compound & theory & remark & thermochemical threshold energy at 0 K [eV] \\
\hline
gas-phase dissociative electron attachment e⁻ + P(tBu) → P⁻ + tBu & ωB97M-V//ωB97X-D3(BJ) & not checked against measurements & 1.65 \\
gas-phase ion-pair dissociation e⁻ + CHFCl → CFCl⁺ + H⁻ + e⁻ & r2SCAN-D4//ωB97X-D3(BJ) & not checked against measurements & 12.55 \\